Computed values

According to r²SCAN, orthorhombic Ga4Se4TeS in Imm2, orthorhombic (1/1 superlattice) has a volume per atom of 28.4 Å^3/atom.
According to HSE06+D3(BJ), an atomically thin sheet of Ti2PSe2 (two monolayers in the same orientation, selenium above titanium) has a vacuum work function of 5.35 eV.
At the PBEsol level, TiAlB4 in P6/mmm (1 + 1 superlattice) shows a volume per atom of 8.5 Å^3/atom.
According to vdW-DF2, BaPb2 in P-3m1 has a ΔH_f of -0.54 eV per atom.
According to PBEsol, tetragonal PdCoLa2Ge4Si2 in P4mm, tetragonal (2/2 superlattice) has a calculated VBM–CBM gap of 0.00 eV.
At the PET-MAD-S 1.6 (machine-learned potential) level, cubic SrNaSb in F-43m, cubic shows a compression modulus of 26 GPa.
At the PET-OMAD-S (machine-learned potential) level, rhombohedral W3Mo3Nb2Ta4 in R-3m, rhombohedral (1/1 superlattice) shows a ΔH_f of 0.05 eV per atom.
At the HSE06 level, InCu in P63/mmc shows a ΔH_f of 0.02 eV per atom.